First-principles data

BN in F-43m, Mg on B's site, charge +1, spin 1, about C3v symmetry, nucleus: B with 4 N at 1.55 to 1.57 Å, 2.76 Å from the atom with the most spin, mean of 6 alike | PBEsol on HSE06 geometries (remark: probably depends on the cell's size) | ¹¹B Fermi contact term A_iso -1.37 MHz | A_dip(¹¹B) (A∥ = A_iso + 2A_dip) 0.17 MHz | C_Q(¹¹B) -0.07 MHz | net unpaired spin inside the atomic Voronoi polyhedron -0.001 electrons
orthorhombic Hf0.5Zr0.5O2(100)/amorphous SiO2 stack, O atom (bonded to 3 Si at 1.69 to 1.78 Å; 4.2 Å from the defect's centre; 6.3 Å into the amorphous SiO2 from the other interface) at an O vacancy (charge +2; 3.0 Å into the amorphous SiO2 from the interface) in a stack | HSE06 (remark: one small model of the interface; the alloy is an ordered stand-in) | q_O (IAO, ground state) -0.86 e
clean (-111)-oriented monoclinic HfO2 surface, surface O atom (bonded to 2 Hf, and to Zr of the adsorbate; 0.1 Å above the adsorbate-free surface's top heavy atom) beside intact adsorbed Zr(NMe2)4, areal coverage of 0.76 per square nanometer | r2SCAN on r2SCAN+rVV10 geometries | net Bader charge of the oxygen atom in the ground state -1.31 e | Bader charge of O with the core hole (hole charge included) -0.80 e
gaseous GeMeF2, name: difluoro(methyl)germanium | binary-encounter-Bethe (BEB) theory on G0W0 levels//ωB97X-D3(BJ) (remark: not checked against measurements) | electron kinetic energy at the ionisation cross-section peak (E_peak) 90 eV
C vacancy with added 2 H near the interface of nitrided SiO2 on the polar faces of 4H-SiC, nitrided SiO2/4H-SiC interface 1 (Si face, (0001)), 3.8 Å into the 4H-SiC | HSE06 (remark: one site in one model) | net magnetic moment (spin only) in charge state -1 1 Bohr magnetons | largest local magnetic moment by Hirshfeld analysis, on Si, charge state -1 0.16 Bohr magnetons
TaN in P-6m2, free-standing (0001) slab, 0.72 nm thick,, 5 atomic layers thick, Ta-terminated top and bottom, top side covered with 6.7 ordered H adatoms per nm² | r2SCAN (remark: magnetic here, unlike the bulk, perhaps spuriously; functionals differ widely on its moments; not relaxed again in its lowest spin state; another spin state competes) | electronic density of states D(E_F) per atom of the conducting material 0.329 states/(eV atom)
bare W(110), Si atom (bonded to 4 Cl) of intact adsorbed SiCl4, coverage 0.88 per nm² | PBEsol ΔSCF on r2SCAN+rVV10 geometries (remark: its lab check passed, but had no case like this; at best metastable, as a reacted form is lower) | E_B(Si 2p3/2) (E_F = 0, calibrated to one experimental line) 102.98 eV
diffusion of the interstitial O along the coincidence interface of B20 CoSi(001) with Ti-terminated TiN(111), 6:15 coincidence cell, rotation angle 0°, TiN strained by 1.5% and -2.4% | RPBE (remark: the same calculation in r2SCAN missed its lab check; an idealized interface; not relaxed in its magnetic state; the interface was relaxed in a higher electronic state) | segregation energy relative to the same defect in bulk CoSi (negative = favourable) -3.76 eV
amorphous indium gallium oxide with an atomic In:Ga ratio of 1:2, Ga atom (bonded to 5 O; to 4 O without the defect; 2.42 Å from the defect) at interstitial H (charge +1; as a hydroxyl; nearest metals Ga at 2.4 Å, In at 2.6 Å, Ga at 3.1 Å, Ga at 3.2 Å and In at 3.2 Å) | LAK on r2SCAN geometries (remark: such values missed their lab check; a learned potential made the glass; includes a lasting rearrangement of the glass) | ⁷¹Ga NMR quadrupolar coupling parameter C_Q -11.9 MHz
bare Ir(111), ordered monolayer of the phosphonic acid C11H26NO3P (R-PO(OH)2 → RPO3H* + ½ H2, R = 11-aminoundecyl), 4.49 molecules per nm², 2 per cell | BEEF-vdW on rev-vdW-DF2 geometries (remark: not checked against measurements) | substrate workfunction (WF) before SAM deposition 5.72 eV
an O vacancy near the interface of SiO2 on Ge(001), 0.5 Å into the amorphous SiO2 from interface 1, total charge +1, reaction: Si-H-Ge → Si-Ge + H on a nearby anion | HISS (remark: one path at one site in one model; not checked against measurements) | forward activation energy 1.91 eV
cleavage of the Si–N bond by H3PO4 in water for the SiF3-NHCH3 cluster model of SiCN, 3 additional explicit waters, etchant concentration 1 mol/L, associative mechanism, alternative to the lowest-energy path located | ωB97M-V/SMD//B3LYP-D4 (remark: this method missed its lab check; rough, as a constrained structure stands in for a saddle; ωB97M-V's Si-N barriers are far below those from measured etch rates) | largest free energy barrier at 25 °C measured from the reactants or any preceding minimum 72.4 kJ/mol